First-principles data

- hexagonal AsLaPt (P63/mmc): MS1 electronic DOS in a window of about ±0.4 eV centered on the Fermi energy 0.320 states/eV per atom
- trigonal ordered Hf2BiAs0.5P0.5 (P-3m1), neutral P interstitial, 32-atom cell: optB86b-vdW electronic DOS in a window of about ±0.4 eV centered on the Fermi energy 0.354 states/eV per atom
- Ti7NbN8 (R-3m): SOGGA electronic DOS in a window of about ±0.4 eV centered on the Fermi energy 0.419 states/eV per atom
- tetragonal Ga5RuY (P4/mmm), Co atom occupying a Ru lattice site, 1 in 4: r²SCAN electronic DOS in a window of about ±0.4 eV centered on the Fermi energy 0.305 states/eV per atom
- MoSi2-type AlAu2, Zn atom occupying an Al lattice site, 1 in 16: GGA-PBEsol electronic DOS in a window of about ±0.4 eV centered on the Fermi energy 0.260 states/eV per atom
- C2SiTi3 MAX phase, Gd atom occupying a Ti lattice site (6-fold site), 1 in 24: HISS electronic DOS in a window of about ±0.4 eV centered on the Fermi energy 0.244 states/eV per atom, DOS spin polarization near EF 1.78 %, total spin moment ms of the cell 8.222 μ_B, largest local spin magnetic moment μ_spin 6.930 μ_B
- tetragonal B2VW2 (P4/mbm), Sn atom occupying a vanadium lattice site, 1 in 6: r2SCAN+SOC electronic DOS in a window of about ±0.4 eV centered on the Fermi energy 0.405 states/eV per atom
- NiAuIn4 (P4/mmm), neutral H interstitial, 24-atom cell: GAM electronic DOS in a window of about ±0.4 eV centered on the Fermi energy 0.363 states/eV per atom
- trigonal Hf2S10TaZr2 (P-3m1), neutral S vacancy (site 5 of 5), 45-atom cell: rVV10 electronic DOS in a window of about ±0.4 eV centered on the Fermi energy 0.389 states/eV per atom
- rhombohedral Co2FeNiSe6 (R3), neutral Se interstitial, 30-atom cell: GGA-PBEsol electronic DOS in a window of about ±0.4 eV centered on the Fermi energy 0.677 states/eV per atom
- monoclinic PdSnTe4 (P2/m): r²SCAN electronic DOS in a window of about ±0.4 eV centered on the Fermi energy 0.430 states/eV per atom
- hexagonal NbS (P-6m2): v2-sregTM electronic DOS in a window of about ±0.4 eV centered on the Fermi energy 0.622 states/eV per atom
- Y2RuNiGa4 (Amm2), Ta substituting for Y (next to 10 Ga and 3 Ni), 1 in 8: HSEsol electronic DOS in a window of about ±0.4 eV centered on the Fermi energy 0.447 states/eV per atom
- Zr2CN (P3m1), neutral Zr vacancy (site 3 of 6), 36-atom cell: MS-B86bl electronic DOS in a window of about ±0.4 eV centered on the Fermi energy 0.218 states/eV per atom
- trigonal C2MoTa3 (P3m1), neutral Ta vacancy (site 1 of 3), 24-atom cell: v2-sregTM electronic DOS in a window of about ±0.4 eV centered on the Fermi energy 0.405 states/eV per atom
- cubic CuMoTiZr (F-43m), Mn atom occupying a Ti lattice site, 1 in 8: HSE electronic DOS in a window of about ±0.4 eV centered on the Fermi energy 0.541 states/eV per atom, DOS spin polarization near EF 2.37 %, total spin moment ms of the cell 4.865 μ_B, largest local spin magnetic moment μ_spin 4.164 μ_B
- Sb3SnTe6, I atom occupying a Te lattice site (site 3 of 6) in a sheet, 1 in 12: r²SCAN (remark: doubtful) electronic DOS in a window of about ±0.4 eV centered on the Fermi energy 0.330 states/eV per atom
- B2 InRh, Si atom occupying an In lattice site, 3.7% Si: SCAN+rVV10 electronic DOS in a window of about ±0.4 eV centered on the Fermi energy 0.503 states/eV per atom
- Cu2AlS3 (Cc), Ga substituting for Al, 1 in 6: r²SCAN electronic DOS in a window of about ±0.4 eV centered on the Fermi energy 0.504 states/eV per atom
- monoclinic GeSc4Se2Te (P2/m), neutral Se vacancy (site 2 of 2), 32-atom cell: SOGGA11 electronic DOS in a window of about ±0.4 eV centered on the Fermi energy 0.476 states/eV per atom
- hexagonal Pt2Si (P-62m), Al atom occupying a Pt lattice site (11-fold site), 16.7% Al: HSE electronic DOS in a window of about ±0.4 eV centered on the Fermi energy 0.166 states/eV per atom
- isoferroplatinum (FePt3): r2SCAN+rVV10 (remark: not the ground state) electronic DOS in a window of about ±0.4 eV centered on the Fermi energy 0.792 states/eV per atom, DOS spin polarization near EF -33.45 %, largest local spin magnetic moment μ_spin 3.578 μ_B [measured: ordered moment 3.3 μB (for Fe)]
- La8SiSb5 (I-4), neutral La interstitial, 28-atom cell: HSE electronic DOS in a window of about ±0.4 eV centered on the Fermi energy 0.708 states/eV per atom
- InSn2Se4 (I-42d): HSE electronic DOS in a window of about ±0.4 eV centered on the Fermi energy 0.236 states/eV per atom